DFT results

NiWN2 [Cmcm] by PBE => calculated band gap 0.00 eV
NaFeH<sub>2</sub>TeO<sub>5</sub> [#46] by the learned potential PET-OMATPES, at its own relaxed structure and not DFT's => volume in a learned potential, at its own relaxed structure 12.01 Å³ per atom, formation energy in a learned potential, at its own relaxed structures -1.319 eV per atom, energy above rivals in a learned potential, at its own relaxed structures 49 meV per atom
Cs2Ag2GeS4 [Fddd] by r2SCAN+rVV10 => density 4.42 g/cm³, cohesive energy 3.52 eV/atom
Ge4ICl [P3m1] by r2SCAN+D4 => density 4.51 g/cm³
Tl<sub>2</sub>Nb<sub>2</sub>F<sub>11</sub> [#139] by r²SCAN => density 4.76 g/cm³, energy above competing phases 57 meV/atom, cohesive energy 4.73 eV/atom, states at Fermi level 0.58 per eV per atom
Cs<sub>2</sub>CdPdF<sub>6</sub> [#225] by r2SCAN+rVV10 => volume 17.1 Å³/atom
Rb<sub>3</sub>Mn<sub>2</sub>Br<sub>7</sub> [#139] by r2SCAN+U => formation energy -1.65 eV/atom
MgIn<sub>2</sub>S<sub>4</sub> [#227] by PBE => density 3.93 g/cm³, cohesive energy 3.45 eV/atom; vs measured: density = 4.132 g/cm³ (spinel, X-ray density)
MoBr<sub>3</sub> [#59] by r2SCAN+rVV10 => largest atomic moment 1.44 μB, magnetisation 0.21 T
CaFe<sub>6</sub>P<sub>4</sub> [#38] by r²SCAN => largest atomic moment 2.62 μB, magnetisation 0.49 T, size of the spin polarisation at Fermi level 37 %, lead of parallel spins over the best other order -71 meV per magnetic atom
CuFeS<sub>2</sub> [#33] by r2SCAN linear response, mean field => mean-field Néel temperature by linear response 1307 K
Cs<sub>3</sub>Ag<sub>3</sub>Sb<sub>2</sub> [#166] by r²SCAN => density 5.31 g/cm³, energy above competing phases -28 meV/atom, cohesive energy 2.40 eV/atom
K<sub>3</sub>NiO<sub>3</sub> [#12] by r2SCAN+rVV10 => net magnetic moment 0.00 μB/atom
VF<sub>3</sub> [#63] by r2SCAN+U => spin polarisation of a current along its best direction 0.0 %, largest altermagnetic splitting 0.00 eV, mean altermagnetic splitting 0.000 eV, lead of the best altermagnetic order over the best other -6.7 meV per magnetic atom
Y<sub>7</sub>Te<sub>8</sub>I<sub>5</sub> [#44] by r2SCAN+rVV10 => formation energy -1.60 eV/atom
CsVF<sub>6</sub> [#36] by r2SCAN+rVV10 => volume 18.1 Å³/atom